DFT results

* Fe6SiZn (P4/mmm, no. 123): GGA-PBEsol total magnetic moment per atom 1.43 μB per atom
* CdHgSe2Te2Zn2 (P2, no. 3): HSE calculated band gap 1.10 eV
* InGa3P3Sb (P3m1), at 2 GPa: GGA-PBEsol average volume per atom 22.8 Å^3/atom
* Al2AsGaP2 (I-4m2, no. 119): LDA (remark: doubtful) CBM effective mass 0.33 m_e
* N4NbTiZr2 (P3m1, no. 156): r²SCAN phonon-induced electrical resistivity parallel to the basal plane at 300 K 122.5 μΩ·cm, e-ph resistivity at 300 K (I ∥ c) 22.40 μΩ·cm, e-ph coupling constant 0.653, electron mean free path (EMFP) at 300 K 3.369 nm
* Li2NaS7Se2 (Imm2, no. 44): GGA-PBEsol average volume per atom 20.3 Å^3/atom
* InGa3Al2Sb6 (P3m1): r²SCAN (remark: without LO-TO splitting) maximum zone-center phonon frequency (no LO-TO splitting) 324 cm-1
* MoPt2Au2 (P-3m1), -1% uniaxial strain along [1-100]: r²SCAN avg. transverse strain εT 0.435 %
* BaOTeZn (P63mc, no. 186): GGA-PBEsol (remark: without LO-TO splitting) maximum zone-center phonon frequency (no LO-TO splitting) 560 cm-1
* B3CCo8 (P422, no. 89): GGA-PBEsol total magnetic moment per atom 0.59 μB per atom
* Cu2HfSe3 (P21/m, no. 11), lattice parameters set to Cu2HfS3 values: GGA-PBEsol near-Fermi-level density of states (DOS, window half-width ≈ 0.4 eV) 0.094 states/eV per atom
* LaPt3Rh2 (Cmmm, no. 65): r2SCAN-L near-Fermi-level density of states (DOS, window half-width ≈ 0.4 eV) 0.760 states/eV per atom